First-principles data

r²SCAN run on Pd2La2SbP (#187) finished: theoretical E_gap with SO coupling = 0.00 eV
r2SCAN+rVV10 run on Hg3Te2Br2 (#199) finished: electron density-of-states effective mass = 1.2 m0, effective density of states at the conduction band edge at 300 K = 3.2e+19 cm^-3, energy of the next conduction band above the lowest one = 0.00 eV, hole eff. mass = 1.7 m0, valence-band density-of-states effective mass = 7.3 m0, effective density of states at the valence band edge at 300 K = 5e+20 cm^-3
r²SCAN run on terbium iron germanide (TbFeGe2) (#11) finished: average Bader charge of Tb = 1.58 e, average Bader charge of Fe = -0.18 e, average Bader charge of Ge = -0.70 e
r²SCAN run on intermetallic Ti3Au4In (#123) finished: average volume per atom = 17.6 Å^3/atom